Computed values

GGA-PBE gives NiAuAl (I-4m2) (constrained to the NiCuAl lattice) a density of states within about 0.2 eV of the Fermi level of 0.505 states/eV per atom, a mean Fermi velocity of 7.648 10⁵ m/s and a largest spin moment on one atom of 0.000 μB. GGA-PBE gives RuCoNiGe6 (P3m1) a density of states within about 0.2 eV of the Fermi level of 0.496 states/eV per atom. GGA-PBE predicts that BiRuO3 (R3c) (+2.4% strain applied along the [0001] axis) has a density of states within about 0.2 eV of the Fermi level of 0.696 states/eV per atom. LDA gives TiPtTe4 (P2/m) (4 GPa) a density of states within about 0.2 eV of the Fermi level of 0.642 states/eV per atom. GGA-PBE gives FeCoPt2 (I-4m2) (constrained to the FeCoNi2 lattice) a density of states within about 0.2 eV of the Fermi level of 1.095 states/eV per atom, a mean Fermi velocity of 2.770 10⁵ m/s, a spin polarisation near the Fermi level of 3.95 %, a largest spin moment on one atom of 2.389 μB, a Drude plasma energy (mean over directions) of 5.793 eV and a Drude plasma energy (in the basal plane) of 5.755 eV. r²SCAN gives Zn3Al5 (P2/m) (constrained to the Cd3Al5 lattice) (remark: doubtful) a density of states within about 0.2 eV of the Fermi level of 0.372 states/eV per atom. r²SCAN gives cubic SrWO3 a density of states within about 0.2 eV of the Fermi level of 0.326 states/eV per atom, a shear modulus (Hill average) of 83.62 GPa, a Young's modulus (Hill average) of 221.7 GPa, an elastic constant C11 of 411.8 GPa, an elastic constant C12 of 111.8 GPa and an elastic constant C44 of 55.35 GPa. LDA gives Si3C2 (R3m) (constrained to the Ge3C2 lattice) (remark: doubtful) a density of states within about 0.2 eV of the Fermi level of 0.248 states/eV per atom.